Calculations on the reaction O-H* + Mo(NMe2)4 → O-Mo(NMe2)3* + HNMe2 (Mo(NMe2)4 = tetrakis(dimethylamido)molybdenum) at a full inhibitor layer of bis(dimethylamino)dimethylsilane (bound by SiMe2(NMe2)2 + H* → SiC4H12N* + C2H7N; 1.8 per nm²), less one molecule per cell, on OH-terminated amorphous Al2O3 (7.2 OH nm⁻²) (10 Pa gas pressure, 1.11 nm² cell) with transition-state theory on optB88-vdW//r2SCAN+rVV10 (remark: not checked against measurements; its electronic state is in doubt; one patch of a glass that a learned potential made; the slab has a lower form; with estimated vibrations) yield a Arrhenius activation energy of desorption of the gaseous product (250 °C) of 0.93 eV and a log10 of the rate constant of desorption of the gaseous product in s⁻¹ (250 °C) of 9.8.
Calculations on the reaction [C4H9O3P]H* + Hf(MeCp)2Me(OMe) → [C4H9O3P]Hf(MeCp)2(OMe)* + CH4 (Hf(MeCp)2Me(OMe) = methoxo(methyl)bis(methylcyclopentadienyl)hafnium) at a full inhibitor layer of butylphosphonic acid (bound by BuPO3H2 + OH* → PC4H10O3* + H2O; 3.4 per nm²), less one molecule per cell, on OH-terminated amorphous SiO2 (4.1 OH nm⁻²) (10 Pa gas pressure, 1.45 nm² cell) with transition-state theory on r2SCAN+rVV10 (remark: not checked against measurements; one patch of a glass that a learned potential made; the slab has a lower form; with estimated vibrations) yield a Arrhenius activation energy of desorption of the gaseous product (250 °C) of 0.18 eV, a log10 of the prefactor of desorption of the gaseous product in s⁻¹ (250 °C) of 14.6 and a log10 of the rate constant of desorption of the gaseous product in s⁻¹ (250 °C) of 12.9.
Calculations on the reaction O-H* + GeH4 → O-GeH3* + H2 on OH-terminated amorphous HfO2 (6.7 OH nm⁻²) (10 Pa gas pressure, 1.19 nm² cell) with transition-state theory on ωB97M-V//r2SCAN+rVV10 (remark: not checked against measurements; one patch of a glass that a learned potential made) yield a Arrhenius activation energy of desorption of the gaseous product (250 °C) of 0.02 eV and a log10 of the rate constant of desorption of the gaseous product in s⁻¹ (250 °C) of 12.6.
With transition-state theory on optB88-vdW//r2SCAN+rVV10, we obtain for the reaction NH2* + CF3COOH → O2CCF3* + NH3 on NH2/NH-terminated amorphous Si3N4 (4.3 NH2/nm², 4.3 NH/nm²) (10 Pa gas pressure, 1.16 nm² cell) (remark: not checked against measurements; its edge-sharing tetrahedra may be unusually reactive; one patch of a glass that a learned potential made; the slab has a lower form) a Arrhenius activation energy of desorption of the gaseous product (250 °C) of 0.42 eV and a log10 of the rate constant of desorption of the gaseous product in s⁻¹ (250 °C) of 11.0.